Computed values

Hf$_{2}$NbSi$_{2}$ in P4/mbm, No. 127 by r²SCAN -> bulk modulus B 168 GPa
ordered CdTe$_{0.2}$S$_{0.8}$ in I$\bar{4}$m2, No. 119 by r²SCAN+rVV10 -> phononic thermal conductivity κ$_{ph}$ parallel to the crystallographic a axis at 300 K from the BTE at the r2SCAN level 3.99 W/(m·K), κ$_{lat}$,b (300 K, BTE, r2SCAN) 3.99 W/(m·K), κ$_{ph}$ ∥ c (300 K, BTE, r2SCAN) 2.46 W/(m·K), MFP below which phonons contribute 50% of κ$_{lat}$ at 300 K (r²SCAN, BTE) 29.8 nm, lattice contribution to the thermal conductivity at 300 K (directional average, single isotope per element, r2SCAN + BTE) 3.55 W/(m·K), τ$_{4ph}$⁻¹/τ$_{tot}$⁻¹ for heat-carrying modes (r2SCAN-BTE, T = 300 K) 28.9 %
simmonsite Na$_{2}$LiAlF$_{6}$(010) surface by r²SCAN+rVV10 -> surface energy per unit area 0.74 J m⁻²
LiMnVF6 in P42nm by HSE -> E$_{f}$ -3.17 eV/atom
Ag$_{3}$Al$_{4}$ in R$\bar{3}$m, No. 166 by r²SCAN -> E$_{f}$ -0.02 eV/atom
Fe3Co4Ge2 in P-3m1 by r²SCAN -> imaginary part of the interband dielectric function averaged over 800–2500 nm 19.6, volume-normalized absorption cross-section of a small spherical particle in water, averaged over λ = 700–1350 nm 6.99 μm² per μm³, volume-normalized absorption cross-section of a small spherical particle in water, averaged over λ = 400–700 nm 14.5 μm² per μm³
K2Ti4O9 in C2/m by Boltzmann equation in r²SCAN -> Wigner coherence term as a fraction of the total lattice thermal conductivity at 300 K (r2SCAN, Boltzmann transport) 24.34 %, κ$_{ph}$ anisotropy ratio (max/min, 300 K, r2SCAN-BTE) 3.69, κ$_{lat}$ along the lowest-conductivity axis (T = 300 K, BTE, r²SCAN) 1.14 W/(m·K), average frequency-normalised phonon linewidth at 300 K (Boltzmann transport, r2SCAN) 2.84 %, r2SCAN direction-averaged lattice thermal conductivity κ$_{L}$ at 300 K 2.53 W/(m·K)
NaNiB$_{3}$O$_{7}$ in Cmme, No. 67 by r²SCAN+U -> bulk modulus B 177 GPa
V$_{5}$B$_{6}$(081) surface in Cmmm, No. 65 by r²SCAN -> vacuum work function 4.74 eV
Ba$_{2}$Cd$_{2}$Bi$_{3}$ in C2/m, No. 12 by r²SCAN+rVV10 -> bulk modulus B 35 GPa
ordered ZnSe$_{0.25}$S$_{0.75}$ in R3m, No. 160 by r²SCAN+rVV10 -> κ$_{L}$ along the highest-κ direction at 300 K (r2SCAN, BTE) 19.81 W/(m·K)
C14 Mo$_{2}$Co$_{3}$Si by GGA-PBEsol -> bulk modulus B 291 GPa
Sr$_{2}$N in R$\bar{3}$m, No. 166 by r²SCAN+rVV10 -> G-modulus 11 GPa, E 30 GPa
PSe2 in P21 by r²SCAN+rVV10 -> atomic volume 25.2 Å3/atom
SbP$_{2}$O$_{7}$(011) surface in P2$_{1}$/c, No. 14 by r²SCAN -> surface energy per unit area 0.83 J m⁻²
Mg$_{2}$CdSeS$_{2}$ in Cmc2$_{1}$, No. 36 by DD-RSH-CAM with spin-orbit coupling -> computed smallest vertical gap relative to the band gap E$_{g}$, both from DD-RSH-CAM 0.00 eV
ZnBeO$_{2}$ in I$\bar{4}$2d, No. 122 by a model fitted to full electron-phonon transport (PBEsol, on bands fitted to HSE06's) -> peak directionally averaged thermoelectric power factor for electrons, predicted by a model fit to full matrix elements 5.0 μW/(cm K²)
Rh3Cu in R-3m, (10-14) surface by r²SCAN -> vacuum work function 5.06 eV
Sr2MgWO6 in I4/m by r²SCAN with the gap of HSE06, with independent particles -> highest principal refractive index n$_{max}$ (450 nm) 2.15
BaSrPtZn in R3m, No. 160 by r²SCAN -> computed energy gap 0.00 eV
zinc-blende BAs by r²SCAN -> clamped-ion permittivity ε$_{∞}$ computed with the r2SCAN functional 9.30
γ-Fe$_{2}$WO$_{6}$ by r²SCAN+U, with HSE06's ε∞ -> highest Γ-point phonon frequency including LO–TO splitting 848 cm-1
HoNiO3 in Pnma, (121) surface by r²SCAN -> surface energy per unit area 1.51 J m⁻²
ordered PbSe$_{0.5}$S$_{0.5}$ in R$\bar{3}$m, No. 166 by r²SCAN+rVV10 -> bulk modulus B 57 GPa